Calculated properties

DFT (r2SCAN) gives the (101) AlGe2Si3Zr3 surface (Fdd2) a surface energy per unit area of 1.5 J m-2.
DFT (r2SCAN) gives the (20-1) Ag4BaSr3 surface (Pm) a surface energy per unit area of 0.5 J m-2.
DFT (r2SCAN) gives the (02-21) Bi4Br9Ca12K3Se3 surface (R32) a surface energy per unit area of 0.3 J m-2.
DFT (r2SCAN) gives the (001) surface of Ag5MgBeAl5Te12 (P1) a surface energy per unit area of 0.3 J m-2.